Calculated properties

* beta-silicon nitride (P63/m), Ir interstitial (Ir_i), charge 0, spin 1/2, about C1 symmetry, nucleus: Si with 4 N at 1.72 to 1.74 Å, 3.54 Å from the atom with the most spin: HSE06 (remark: the isotropic part lacks core polarization) ²⁹Si A-tensor principal component of least magnitude 0.25 MHz, ²⁹Si principal hyperfine coupling constant (intermediate in magnitude) 2.96 MHz, largest-magnitude principal component of A(²⁹Si) 3.69 MHz
* 4H-SiC (P63mc), Be on Si's site, 4H polytype, charge -1, spin 1/2, on the hexagonal site of Si, about Cs symmetry, nucleus: Si with 4 C at 1.86 to 1.90 Å, 1.86 Å from the atom with the most spin: HSE06 (remark: the isotropic part lacks core polarization) ²⁹Si A-tensor principal component of least magnitude 24.7 MHz, ²⁹Si principal hyperfine coupling constant (intermediate in magnitude) 24.8 MHz, largest-magnitude principal component of A(²⁹Si) 26.5 MHz
* silicon-I, Sn–Au complex (SnSi–AuSi), charge 0, spin 1/2, about Cs symmetry, nucleus: Si with 4 Si at 2.36 to 2.37 Å, 3.82 Å from the atom with the most spin, mean of 2 alike: HSE06 (remark: the isotropic part lacks core polarization) ²⁹Si A-tensor principal component of least magnitude -9.58 MHz, ²⁹Si principal hyperfine coupling constant (intermediate in magnitude) -9.91 MHz, largest-magnitude principal component of A(²⁹Si) -17.6 MHz